crystal & symmetry & case & functional & mean density of states in a window of roughly ±0.4 eV centred on EF [states/eV per atom] \\
\hline
C15 Ru2La & Fd-3m & neutral Ru on the La site, 24-atom supercell & revPBE & 1.395 \\
LaRu2Si2 (lanthanum ruthenium silicide) & I4/mmm & neutral Si on the Ru site, 25-atom supercell & PBE & 0.557 \\
Zr3CN2 & P-3m1 & Pb at the Zr position (next to 6 N), 1 out of 12 & PBEsol & 0.244 \\
ordered Sn0.5Ge0.25Si0.25 & P3m1 & neutral Ge on the Si site (next to 1 Ge and 3 Sn), 32-atom supercell & LAK & 0.085 \\